{"compound": "Sb4STe5", "space_group": "Cm, no. 8", "method": "SevenNet-0+D3(BJ) (machine-learned potential)", "lowest zone-centre optic mode frequency (negative when imaginary) [cm^-1]": 22.90}
{"compound": "NbSe2Cl2", "space_group": "P-1, no. 2", "system": "sheet, N = 2 layers", "method": "r²SCAN+D3(BJ)", "cleavage energy E_cl [J/m2]": 0.28}
{"compound": "Nb2BGe", "space_group": "P6_3/mmc, no. 194", "method": "SCAN", "mean density of states in a window of roughly ±0.4 eV centred on E_F [states/eV per atom]": 0.443}
{"compound": "FeCoNi6 intermetallic", "space_group": "Fm-3m, no. 225", "method": "r2SCAN", "ρ [g/cm³]": 9.017, "nearest-neighbor distance averaged over all atoms [Å]": 2.477, "a [Å]": 7.007, "average distance from Ni to its 12 nearest neighbors [Å]": 2.477}
{"compound": "LaRhSn3 intermetallic", "space_group": "I4mm, no. 107", "system": "neutral interstitial B atom (B_i), 25-atom supercell", "method": "r2SCAN", "greatest distance moved by any host atom [Å]": 0.745}
{"compound": "Ta4W5 intermetallic", "space_group": "P-3m1, no. 164", "system": "(10-10) surface plane, slab thickness = 11.7 Å", "method": "r2SCAN", "work function Φ [eV]": 4.15}
{"compound": "SrPd2GaSn intermetallic", "space_group": "P4/nmm, no. 129", "system": "neutral vacant Pd site (VPd) (4-fold site), 30-atom cell, chemical potentials of the pure elements", "method": "PET-MAD-S 1.6 (machine-learned potential)", "ΔE_f [eV]": 1.11}
{"compound": "In4GeS3", "space_group": "I4/mmm, no. 139", "system": "neutral vacant In site (VIn) (next to 1 Ge and 5 S), 32-atom supercell", "method": "r²SCAN+SOC", "mean density of states in a window of roughly ±0.4 eV centred on E_F [states/eV per atom]": 0.201}
{"compound": "In8P6AsSb", "space_group": "Pm, no. 6", "system": "neutral vacant P site (VP) (site 6 of 6), 32-atom cell, chemical potentials of the pure elements", "method": "PBEsol", "ΔE_f [eV]": 2.16}
{"compound": "W2SnS4Se2", "space_group": "P1, no. 1", "system": "S-site Cl (ClS) (site 4 of 4), sublattice concentration 1/16", "method": "rVV10", "ΔE_sub [eV]": -0.40}
{"compound": "UIrAl intermetallic", "space_group": "P-62m, no. 189", "system": "(10-10) surface plane, slab thickness = 17.7 Å", "method": "r2SCAN", "magnetic moment per atom [μB per atom]": 0.74}
{"compound": "titanium chromium tantalum carbide (Ti2CrTa3C6)", "space_group": "P-1, no. 2", "method": "HISS", "largest atomic spin magnetic moment [μB]": 2.514}